{"formula": "amorphous InGaZnO4 with a low mass density of 5.24 g cm⁻³", "case": "O atom (bonded to 1 In and 2 Ga; 3.34 Å from the defect) at interstitial H (charge +1; as a hydroxyl; nearest metals Ga at 2.5 Å, Ga at 2.6 Å, Zn at 2.6 Å, In at 2.7 Å and Ga at 2.9 Å)", "xc": "HSE06 on r²SCAN geometries", "remark": "such values missed their lab check; a learned potential made the glass", "¹⁷O quadrupolar coupling constant C_Q [MHz]": 4.77}